Calculated properties

The band of the antisymmetric Si-O stretch of O bonded to La and two Si (one mode per cell) at the reacting site after the step La-O-H* + Hf(NMe2)4 → La-O-Hf(NMe2)3* + HNMe2 (earlier: LaCp3 binds at O-H and loses Cp as CpH, then H2O replaces the grafted group's Cp with OH, releasing CpH (twice)) on α-cristobalite SiO2(101) with 4.9 single silanols per nm² (1.6 nm² cell) was studied in rev-vdW-DF2 (remark: not checked against measurements; other bonds also changed, which the equation doesn't show; the product may have lower forms), where its IR intensity per cell from the dynamic dipole normal to the surface equals 250 km/mol.

The point defect N_O in monoclinic ZrO2 (O site type: 3 × Zr at mean 2.09 Å, spin polarization 1 μB at q = +4 and 0 μB at q = +3, metastable minimum used for q = +4) was studied in HISS (remark: it has rearranged away from the named sites; one charge is never the lowest (negative U); the spin is unsure; the host also self-traps holes; such values missed their lab check), where its Eem^vert (h⁺ capture, initial q = +3) equals 0.50 eV and its vertical photoionisation energy for hole release from charge state +4 equals 3.39 eV.

Within r²SCAN+rVV10, GeH4 on unpassivated hexagonal La2O3(0001) (coverage 0.83 × 10¹⁴ cm⁻², molecular state) (remark: not checked against measurements) is found to have an energy of adsorption, negative when adsorption is favorable of -0.31 eV.

Within harmonic transition-state theory on r²SCAN+rVV10//rev-vdW-DF2, the reaction Mo((CH3)3CN)2(N(CH3)2)2* → Mo((CH3)3CN)2(N(CH3)2)* + N(CH3)2* on Mo/Si-terminated tetragonal MoSi2(110) (remark: the same calculation in rev-vdW-DF2 missed its lab check on barriers; only an estimate, as no saddle converged) is found to have a log10 kf(200 °C) in s⁻¹ of 8.5, a log10 kf(300 °C) in s⁻¹ of 9.5, a log10 kf(400 °C) in s⁻¹ of 10.1, a log10 of the reverse rate constant in s⁻¹ at 300 °C, per site at unit coverages of -2.0 and a common logarithm of the reaction probability per molecule striking the surface from the gas at 300 °C of 0.0.

Within DD-RSH-CAM, the point defect Er_Ti in rutile (TiO2) (remark: this method missed its lab check; 4f levels left out) is found to have a charge-state transition level (+/−) under the CBM of 3.19 eV.

An O atom (bonded to 3 In and 1 Zn; 3.48 Å from the defect) at an O vacancy holding one H (charge -1; as H on metal; the missing O was bonded to 1 Ga and 3 Zn; nearest metals Zn at 1.6 Å, Zn at 1.8 Å, Ga at 1.9 Å, Zn at 2.0 Å and In at 3.4 Å) in a-InGaZnO4 was studied in DFT-r2SCAN (remark: such values missed their lab check; a learned potential made the glass; metals trap two of the electrons, and in HSE06 such forms are almost never as stable as charge +1), where its C_Q(¹⁷O) equals -3.08 MHz and its asymmetry parameter η of the electric field gradient tensor equals 0.30.

Zn-substituted rocksalt CaO (8 Zn_Ca per 16-f.u. cell) (single stress-free SQS, space group P1, pseudocubic axes a ≤ b ≤ c, single-domain response at 0 K and constant strain) was studied in r²SCAN+rVV10 with PBEsol's Born charges and ε∞ (remark: not checked against measurements), where its ΔD/(ε0 ΔE) along b between E = ±1 MV/cm equals 21.7, its induced dipole moment per unit volume along b at 1 MV/cm (dielectrically stiffer sense) equals 1.79 μC/cm2, its stored energy density at 1 MV/cm along the b axis for the stiffer field polarity equals 0.93 J/cm³, its b-axis polarisation at 1 MV/cm relative to zero field (softer sense) equals 1.87 μC/cm2 and its dielectric energy density at 1 MV/cm applied in the more easily polarised sense of the b axis equals 0.84 J/cm³.

the aqueous cleavage of the Sn-O bond of Sn(OH)3-OIn(OH)2(H2O) (a cluster model of an oxide of In, Ga, Zn or Sn, such as IGZO or ITO) by acid hydrolysis with H3O⁺ (3 further explicit waters, etchant at 1 mol/L, hydrolysis) was studied in ωB97M-V/SMD//B3LYP-D4 (remark: this method missed its lab check; the metal has fewer neighbors than in many solids, so may react far more easily than its film; the metal may hold too few waters; ωB97M-V's barriers on metals are below measured ones; forms with a further bridge, which can be much lower, were left out), where its gas-phase electronic contribution to the activation free energy at 25 °C equals 24.9 kJ mol⁻¹, its implicit solvation contribution to the free energy barrier at 25 °C equals 29.0 kJ mol⁻¹, its zero-point energy contribution to the Gibbs free energy of activation at 25 °C equals -2.4 kJ mol⁻¹, its thermal enthalpy correction to ΔG‡ (excluding ZPE) at 25 °C equals -3.9 kJ mol⁻¹ and its ΔG‡ − ΔH‡ at 25 °C (entropic term, −TΔS‡) equals 8.9 kJ mol⁻¹.

Within r²SCAN ΔSCF on r²SCAN+rVV10 geometries, a surface Mg atom (bonded to 5 O; 2.2 Å below the adsorbate-free surface's top heavy atom) beside reacted NF3 (split into FN (on Mg and O) and 2 × F (on Mg)) on pristine MgO(100) (surface coverage 0.71 nm⁻²) (remark: its lab check passed, but had no case like this; its calibration, in a metal, may not carry over; other products may be lower) is found to have an EB(Mg 2p3/2) (adsorbate-free surface E_vac = 0, calibrated to one experimental line) of 53.64 eV.

An O atom (bonded to 3 In and 1 Ga; to 2 In and 2 Ga without the defect; 3.52 Å from the defect) at an O vacancy holding one H (charge -1; as H on metal; the missing O was bonded to 2 In and 2 Ga; nearest metals Ga at 1.8 Å, In at 2.3 Å, In at 2.6 Å, Ga at 3.4 Å and Ga at 3.5 Å) in amorphous In-Ga oxide (In:Ga = 3:1) was studied in LAK on r²SCAN geometries (remark: such values missed their lab check; a learned potential made the glass; the structure isn't a minimum in HSE06; it may ionize in a larger cell; metals trap two of the electrons, and in HSE06 such forms are almost never as stable as charge +1; includes a lasting rearrangement of the glass), where its C_Q(¹⁷O) equals -3.32 MHz.

the reaction Ir(hfac)(CO)2* → Ir(CF3C(O)CC(CF3)O)(CO)2* + H* on Ir(211) precovered with 4.4 Al per nm² (1.82 nm² cell, hfac: hexafluoroacetylacetonate) was studied in RPBE//rev-vdW-DF2 (remark: the barrier may be too high, as the path starts above the reactants' lowest state), where its TS energy vs. gas-phase reactant equals -0.88 eV.

Within ωB97M-V/SMD//B3LYP-D4, the second transition state in the aqueous cleavage of the Si-O bond of SiF-O at a corner of the cube Si8O12, whose other corners bear H (a cluster model of SiO2) by F⁻ (3 further explicit waters, etchant at 1 mol/L, associative path; at this point: Si-O breaks) is found to have a Wiberg bond index of the Si–O bond to the leaving group of 0.12, a net atomic charge of the silicon centre from intrinsic atomic orbitals of 2.04 e and an IAO partial charge of the leaving oxygen atom of -1.04 e.

One impact of a neutral 5 eV F atom on bare TiN(100) surface (normal incidence, impact line 1.08 Å from a top N atom and 1.12 Å from a Ti atom 0.2 Å below the top, slab at 0 K) was studied in RPBE on r²SCAN geometries (remark: not checked against measurements; one trajectory, not a mean), where its post-impact energy change, relaxed slab holding the F plus departed species at rest, referenced to the pristine slab plus free projectile equals -5.04 eV.

Within DFT-HSE06, O-site vacancy in 2:1 Sn:Zn amorphous oxide (cation atomic ratio) (mean value for 3 oxygen sites, each 3-fold coordinated by tin) (remark: a learned potential made the glass; probably too shallow; leaves out levels buried in the valence band; some of its traps are shallow in r2SCAN, and may ionise in a larger cell) is found to have an occupied KS defect level relative to the CBM, charge state 0 of -1.09 eV.

Within DFT-r2SCAN, Ge dangling bond back-bonded to two Ge and one O near the HfO2/Ge(001) interface (0.4 Å into the Ge from interface 2, the lower (001) face of Ge against HfO2, total charge 0, reaction: Ge-H → bare Ge + H on a nearby anion) (remark: one path at one site in one model; only H's modes are counted; not checked against measurements) is found to have a zero-point energy of the transition state minus that of the reactant state, with hydrogen of -0.088 eV, a ΔZPE of the forward barrier for D of -0.062 eV, a ΔZPE of the reverse barrier with hydrogen of -0.172 eV, a ZPE(transition state) − ZPE(final state) for deuterium of -0.121 eV, a reaction ZPE change, products minus reactants, with ¹H of 0.084 eV and a zero-point vibrational energy (ZPVE) correction to the energy of reaction, deuterium case of 0.059 eV.

MoCp2Cl2 adsorbed on Mo(110) precovered with 3.4 C2H5 per nm² (surface cell area 1.75 nm²) was studied in r²SCAN+rVV10//rev-vdW-DF2 (remark: the same calculation in rev-vdW-DF2 missed its lab check on clean surfaces; an adsorbed state may be short-lived; it may split as it lands), where its Ead (negative = bound) equals -2.76 eV and its change in adsorption energy relative to the clean surface (positive = weaker binding) equals 0.84 eV.

Within rev-vdW-DF2//r²SCAN+rVV10, the reaction AsH* → As* + H* (decomposition of an adsorbed fragment; the group's H moves to a surface Si atom that is two bonds from its site) bridging the two atoms of one dimer (Si and Si) on otherwise clean Si(001)-2×1 (2.36 nm² cell) (remark: r2SCAN+rVV10 missed its lab check on barriers; a spin crossing wasn't calculated; the path was followed in a higher electronic state) is found to have an Ea of 0.59 eV.

Within rev-vdW-DF2 + harmonic transition-state theory, outward diffusion of H at the ferromagnetic Ni(111) surface (the most weakly bound atom of an adsorbed layer of 10.5 H atoms/nm² (5 per cell), with the others left on the surface, from its most stable site 2.15 to 4.3 Å deep to that up to 2.15 Å deep, no tunneling) (remark: not checked against measurements) is found to have a base-10 logarithm of the rate constant in s⁻¹ at 200 °C of 7.7, a base-10 logarithm of the rate constant in s⁻¹ at 300 °C of 8.6 and a base-10 logarithm of the rate constant in s⁻¹ at 400 °C of 9.2.

A free-standing (100) slab, 0.8 nm thick, of tetragonal CuAl2 (space group I4/mcm) (atomic layers: 8, termination: Al on both faces, as-cut spacing to next Al layer: 1.09 Å, adsorbate: ordered N on top face, coverage: 3.5 atoms/nm²) was studied in PBEsol on rescaled r²SCAN geometries (remark: this method missed its lab check on elements' work functions; partly reconstructed from the ideal cut), where its electron work function W, mean of the top and bottom sides equals 4.34 eV.

interstitial O2 in an amorphous In–Ga–Zn oxide with atomic ratio In:Ga:Zn = 4:2:3 was studied in DFT-r2SCAN (remark: a learned potential made the glass; not checked against measurements, and a related check on crystals missed), where its SD of U over void-adjacent sites equals 0.15 eV.

The Mg_Si–B_C pair in 4H-SiC (space group P63mc) (4H polytype, charge 0, spin 1/2, on the hexagonal site of Si and the quasi-cubic site of C, about C1 symmetry, nucleus: Si with 4 C at 1.86 to 1.89 Å, 1.86 Å from the atom with the most spin, the lower in isotropic coupling's size of 2 such) was studied in DFT-HSE06 (remark: this charge is never the stable one; the isotropic part lacks core polarization), where its A_iso(²⁹Si) equals 25.9 MHz and its anisotropic HF interaction constant b for ²⁹Si (defined by A∥ = a + 2b) equals 0.49 MHz.

Within ωB97M-V/SMD//B3LYP-D4, the third transition state in the aqueous cleavage of the Si-O bond of Si(C(CH3)3)(OH)2-OSiH3 (a cluster model of a low-k film or a silane's monolayer) by HF (3 further explicit waters, etchant at 1 mol/L, associative path; at this point: Si-O breaks) is found to have a Wiberg bond index of the Si–O bond to the leaving group of 0.18, a net atomic charge of the silicon centre from intrinsic atomic orbitals of 1.82 e and an IAO partial charge of the leaving oxygen atom of -0.87 e.

The W_Hf–Si_Hf pair in ordered Hf0.5Zr0.5O2 (space group Pc) (polar orthorhombic phase, Hf and Zr in alternate (001) planes, charge +1, spin 1/2, about C1 symmetry, nucleus: Zr with 7 O at 2.05 to 2.26 Å, 3.38 Å from the atom with the most spin) was studied in DFT-HSE06, where its spin density integrated over the atom's Voronoi cell equals 0.005 electrons, its site-projected net spin of s character (PAW sphere) equals 0.003 electrons and its atomic d spin population ρd (PAW sphere) equals 0.003 electrons.

a regular Si-Si bond with added OH near the interface of nitrided SiO2 on Si(001) (distance from interface 1 into the Si: 1.2 Å) was studied in TASK (remark: one site in one model; one charge is only metastable; a lower structure may be missing; its rebonding leaves an atom further out short of a bond; the defect moves or rebonds away from this site; the same calculation in HSE06 missed its lab check), where its thermodynamic transition level ε(+1/0) relative to the Si valence band maximum equals 1.09 eV.

The point defect Ga_Ru in tetragonal Ru2Al3 (space group I4/mmm) was studied in DFT-r2SCAN, where its magnetic moment on the Ga atom equals 0 μ_B, its relaxation volume ΔV_rel equals 4.3 Å^3, its nearest Ga–Al separation equals 2.66 Å and its nearest Ga–Ru separation equals 2.75 Å.

Within DD-PBE0, Ge self-diffusion along the Σ9 (221)[1-10] symmetric tilt grain boundary in diamond-cubic Ge (charge state 0) (remark: not checked against measurements; its electronic state is unsure) is found to have a V_Ge formation energy of 2.62 eV and a formation energy E_f of the Ge self-interstitial defect of 2.39 eV.

thermal ALD of TiSi2 on Si/Ti-terminated C54-TiSi2(131) (axes a < b < c) from TiCl4, then SiH4, then H2 (doses: 10 Pa for 2 s then 100 Pa for 10 s then 100 Pa for 10 s, with 5 s purges) was studied in a mean-field microkinetic model on rev-vdW-DF2 (worse than guessing on published processes) (remark: this model missed its lab check; some by-products' volatility is assumed; saturation is unsure, as dense layers rebuild the surface; no growth of TiSi2; that may be false, as this functional puts deposition too far uphill), where its net growth per cycle (GPC) of Si at 100 °C equals 0.00 atoms/nm², its net growth per cycle (GPC) of Ti at 100 °C equals 0.00 atoms/nm², its net growth per cycle (GPC) of Si at 200 °C equals 0.00 atoms/nm², its net growth per cycle (GPC) of Ti at 200 °C equals 0.00 atoms/nm², its net growth per cycle (GPC) of Si at 300 °C equals 0.00 atoms/nm² and its net growth per cycle (GPC) of Ti at 300 °C equals 0.00 atoms/nm².

The point defect Pt_i in hexagonal Ti2AlC (space group P63/mmc) was studied in RPBE on r²SCAN geometries (remark: not checked against measurements), where its Pt defect formation energy (reference: elemental bulk Pt) equals -0.74 eV.

A Ga atom (neighbours O at 1.88, 1.89, 1.90, 2.04 and 2.09 Å; nearest metal In at 3.13 Å; 2.39 Å from the defect) at interstitial H (charge +1; as a hydroxyl; nearest metals Zn at 2.3 Å, Ga at 2.4 Å, In at 2.6 Å, Ga at 3.0 Å and In at 3.0 Å) in amorphous InGaZnO_x (In/Ga/Zn molar ratio 3/2/1) was studied in r²SCAN ΔSCF (remark: not checked against measurements; a learned potential made the glass; without the cell's charged background, about 0.2 eV higher per unit of positive charge), where its Ga 2p core-level shift (CLS) from the mean Ga binding energy in the pristine film equals 0.21 eV.

Within binary-encounter-Bethe (BEB) theory on G0W0 levels//ωB97X-D3(BJ), gaseous InMe3(OMe2) (name: (dimethyl ether)trimethylindium) (remark: not checked against measurements) is found to have a total ionization cross section at an incident electron energy of 10 eV of 0.450 Å², a total ionization cross section at an incident electron energy of 12 eV of 1.23 Å², a total ionization cross section at an incident electron energy of 15 eV of 3.54 Å², a total ionization cross section at an incident electron energy of 20 eV of 8.41 Å², a total ionization cross section at an incident electron energy of 30 eV of 15.6 Å² and a total ionization cross section at an incident electron energy of 50 eV of 21.6 Å².

Within LAK ΔSCF on r²SCAN geometries, a hydroxyl's O at interstitial H (charge +1) in amorphous In-Zn-O with In:Zn = 2:1 (remark: a learned potential made the glass; without the cell's charged background, about 0.2 eV higher per unit of positive charge; some sites aren't minima in HSE06; some sites include a lasting rearrangement of the glass) is found to have an O 1s core-level shift (CLS) from the mean O 1s binding energy of the defect-free film, averaged over the 3 sites with 1 In and 1 Zn nearest neighbours of 1.56 eV and an O 1s core-level shift (CLS) from the mean O 1s binding energy of the defect-free film, averaged over the 4 sites with 1 In and 2 Zn nearest neighbours of 1.84 eV.

The Nb_Hf–In_Hf pair in monoclinic HfO2 (charge +1, spin 1/2, about C1 symmetry, nucleus: O with 3 Hf at 2.04 to 2.15 Å, 2.73 Å from the atom with the most spin) was studied in r²SCAN on HSE06 geometries, where its e²qQ/h for ¹⁷O equals -1.59 MHz and its spin density integrated over the atom's Voronoi cell equals 0.081 electrons.